Computed values

At the r2SCAN meta-GGA level, a Hf3Nb2Ga3(11-21) slab (space group P63/mcm, no. 193) shows a vacuum work function of 4.20 eV. According to r2SCAN meta-GGA, a ThCr2Si2-type YIr2Si2(103) slab has a vacuum work function of 4.32 eV. According to r2SCAN meta-GGA, the (10-11) surface of Sr2Ir3Ga (space group R-3m) has a vacuum work function of 2.56 eV. According to DFT (PBE), a Sr3Al2Sn2(010) slab (space group Immm, no. 71) has a vacuum work function of 2.15 eV. At the DFT (PBE) level, the (11-20) surface of K2W3P3 (space group P-6m2) shows a vacuum work function of 3.27 eV. According to r2SCAN meta-GGA, the (10-11) surface of beta-V2N (space group P-31m) has a vacuum work function of 3.38 eV. According to DFT (PBE), the (10-14) surface of AcThN2 (space group R-3m) has a vacuum work function of 2.01 eV. At the r2SCAN meta-GGA level, the (001) surface of NaPa9 (space group C2/m) shows a vacuum work function of 3.07 eV. At the r2SCAN+rVV10 level, a LaP2(010) slab (space group P21/c, no. 14) shows a vacuum work function of 3.50 eV. At the DFT (PBE) level, a BaZrRh5As2(001) slab (space group P4/mmm, no. 123) shows a vacuum work function of 1.45 eV. At the r2SCAN+rVV10 level, a Ti2Rh(103) slab (space group I4/mmm, no. 139) shows a vacuum work function of 4.47 eV. According to r2SCAN+rVV10, a fcc YH2(331) slab has a vacuum work function of 2.09 eV. According to DFT (PBE), a B2 NiBe(310) slab (no spin) has a vacuum work function of 4.41 eV. Experimentally, Al (Fm-3m) has a work function of 4.1 eV (gate electrode metal). At the r2SCAN meta-GGA level, a hcp Al(20-21) slab shows a vacuum work function of 4.18 eV. At the r2SCAN+rVV10 level, a CsIr2As2(001) slab (space group I4/mmm, no. 139) shows a vacuum work function of 1.62 eV. According to r2SCAN meta-GGA, a Ti3Ge3Sb2S(001) slab (space group P4/nmm, no. 129) has a vacuum work function of 5.26 eV. At the r2SCAN+rVV10 level, a CsMgPt5P2(001) slab (space group P4/mmm, no. 123) shows a vacuum work function of 1.24 eV. At the r2SCAN meta-GGA level, a RaPtP(100) slab (space group P213, no. 198) shows a vacuum work function of 2.45 eV. According to r2SCAN+rVV10, the (001) surface of Ti4Sb2H (space group I4/mmm) has a vacuum work function of 3.49 eV. At the r2SCAN meta-GGA level, a NiH(210) slab (space group Fm-3m, no. 225) (no spin) shows a vacuum work function of 4.49 eV. According to r2SCAN meta-GGA, an AgS2(010) slab (space group Pnnm, no. 58) has a vacuum work function of 5.22 eV. According to r2SCAN+rVV10, the (111) surface of Y2Ni2Pb (space group Cmmm) (no spin) has a vacuum work function of 3.74 eV. At the r2SCAN meta-GGA level, a BaLaNi2C4(100) slab (space group Amm2, no. 38) (no spin) shows a vacuum work function of 2.42 eV. At the r2SCAN meta-GGA level, a BaRhGe3(100) slab (space group I4mm, no. 107) shows a vacuum work function of 3.52 eV. At the DFT (PBE) level, a ThAl2(10-12) slab (space group P6/mmm, no. 191) shows a vacuum work function of 3.54 eV. According to r2SCAN meta-GGA, a HfIr2Pt(111) slab (space group P4/mmm, no. 123) has a vacuum work function of 4.99 eV. According to r2SCAN meta-GGA, the (001) surface of SrIr2Si2 (space group I4/mmm) has a vacuum work function of 1.57 eV. According to r2SCAN meta-GGA, a CaAuPb(011) slab (space group Pmmn, no. 59) has a vacuum work function of 3.63 eV. According to DFT (PBE), a BaIr2Ga2(102) slab (space group P4/nmm, no. 129) has a vacuum work function of 3.56 eV. According to r2SCAN+rVV10, the (010) surface of CeIr (space group Cmcm) has a vacuum work function of 2.98 eV. According to r2SCAN meta-GGA, a MgRhAu(001) slab (space group P4/nmm, no. 129) has a vacuum work function of 4.61 eV. According to r2SCAN+rVV10, a Sn4As3(0001) slab (space group R-3m, no. 166) has a vacuum work function of 4.64 eV.